First-principles data

r²SCAN gives Co3Ni [Pm-3n, no. 223] a net magnetic moment μ of 1.53 μ_B/atom.
r²SCAN predicts that MgGa2N2 [P3m1, no. 156] has a volume of 12.8 A^3/atom.
r²SCAN predicts that RhIr2O6 [P4_2/mnm, no. 136] has a volume of 10.5 A^3/atom.
HSE06 gives pyrochlore Lu2V2O7 a calculated VBM–CBM gap of 2.06 eV.
r²SCAN gives the (213) surface of MoSi2-type Au2Al [I4/mmm] (remark: perhaps lowered by a distortion) an E_surf of 0.99 J/m².
r²SCAN gives the (111) surface of YSc3O6 [Ia-3] an E_surf of 1.07 J/m².
G0W0@r²SCAN (with r²SCAN's spin-orbit coupling added) predicts that Bi2Ti2O7 (bismuth pyrotitanate) [Ima2, no. 46] has a calculated min. direct gap (G0W0, incl. SOC) of 4.07 eV and a calculated offset of the smallest direct gap above the band gap in G0W0 with SOC of 0.33 eV.
r²SCAN+U predicts that Ni8CrGe8Te7O48 [P312, no. 149] has a density ρ of 6.08 g/cm3 and a ΔE vs. competing phases of 48 meV/atom.
r²SCAN gives a (01-11)-oriented surface of In2WO6 [P321, no. 150] an E_surf of 1.10 J/m².
r²SCAN+U gives SrMn2O8 [Fddd, no. 70] a net magnetic moment μ of 0.00 μ_B/atom.
r²SCAN gives Sc3SbSe2 [C2/c] a heat of formation of -1.57 eV per atom.
r²SCAN+rVV10 predicts that La2IrSi3 [Fmmm] has a heat of formation of -0.98 eV per atom.
r²SCAN gives HfTi2Sn3B2O9N2 [P312, no. 149] a volume of 16.0 A^3/atom.
r²SCAN gives K2Ba5Nb8O26 [C2/m, no. 12] an average surface energy of the equilibrium crystal shape of 0.27 J/m², an area fraction of the dominant facet family in the Wulff shape of 81 %, a flatness of the Wulff polyhedron of 7.29, a Wulff shape elongation of 1.04 and a formation energy ΔE_f for a 5 nm crystallite of -2.963 eV per atom.
HSE06+D3 gives ZnI2 (zinc iodide) [Ibam, no. 72] a heat of formation of -0.64 eV per atom. In the lab, ZnI2 (I41/acd) shows a formation enthalpy of -209 kJ/mol, or -0.722 eV/atom (298 K).
r²SCAN predicts that BaNbReO7 [R-3, no. 148] has a B_0 of 67 GPa.